Simulation summary

RbCu2VS4 (Ama2) by r2SCAN -> net magnetization 0.00 μB per atom
tetragonal Ru2Si3 (P-4c2) by HSE06 -> net magnetization 0.00 μB per atom